[BEEF-vdW on rev-vdW-DF2 geometries] bare (0001)-oriented ruthenium surface, ordered monolayer of the carboxylic acid C3H6O2 (R-COOH → RCOO* + ½ H2, R = ethyl) (remark: this kind of calculation missed its lab check): surface density that minimises the energy per adsorbed molecule (3.97, 4.54 and 5.29 compared) = 4.54 molecules/nm²